When an O atom (bonded to 2 Ga and 1 Zn; 3.58 Å from the defect) at an O vacancy holding one H (charge +1; as H on metal; the missing O was bonded to 1 In and 2 Zn; nearest metals Zn at 1.8 Å, In at 2.2 Å, Zn at 2.9 Å, Ga at 3.1 Å and Ga at 3.2 Å) in underdense amorphous InGaZnO4 of density 5.24 g/cm³ is calculated with r²SCAN (remark: such values missed their lab check; a learned potential made the glass), the ¹⁷O quadrupolar coupling constant C_Q is 5.49 MHz and the EFG asymmetry parameter η is 0.22.
We ran optB88-vdW//r2SCAN+rVV10 on the reaction Ta(NtBu)(NMe2)3 → Ta(NtBu)(NMe2)2* + NMe2* (Ta(NtBu)(NMe2)3 = (tert-butylimido)tris(dimethylamido)tantalum) on bare (110) face of molybdenum (slab cell with a surface area of 1.12 nm²) (remark: not checked against measurements) and found that its energy change of reaction from isolated reactants to adsorbed products is -4.04 eV.
When CoCp(CO)2 adsorbed on fluorinated monoclinic HfO2(001), with 7.6 bridging F per nm² (molecular adsorption, coverage 0.95 nm⁻²) is calculated with r2SCAN+rVV10 (remark: not checked against measurements; one of several forms of this termination; the surface is metastable, as it has a lower form), the E_ad (negative values indicate attraction to the surface) is -1.08 eV.
We ran rev-vdW-DF2//r2SCAN+rVV10 on the reaction OH* + MeSO3H → O3SMe* + H2O (MeSO3H = methanesulfonic acid) on a-SiO2 (4.1 OH/nm²) (slab cell with a surface area of 1.45 nm²) (remark: r2SCAN+rVV10 missed its lab check on barriers; one patch of a glass that a learned potential made; the slab has a lower form) and found that its activation barrier from the adsorbed state is 0.70 eV and its ΔE‡ relative to the separated reactants is -0.46 eV.
When the decomposition of the HBr adsorbate to Br and H adatoms on aluminum-terminated Al3Ta(110) is calculated with rev-vdW-DF2, the breaking Br-H bond distance at the TS is 1.63 angstrom, the magnitude of the TS imaginary frequency with the slab atoms held fixed is 335 1/cm, the Bader charge on the adsorbate in the transition state (net) is -0.36 e and the ZPE difference between transition state and initial state is -0.08 eV.
When In on a lattice site complexed with F at an interstitial site in silicon-I (charge 0, atom: F with 1 Si at 1.65 Å and 1 In at 2.16 Å, part of the defect) is calculated with HSE06 ΔSCF on r2SCAN geometries (remark: such values missed their lab check, which had only other elements; one k-point can split like atoms by about 0.3 eV), the F 1s binding energy minus that of interstitial fluorine in charge state +1 is -1.74 eV.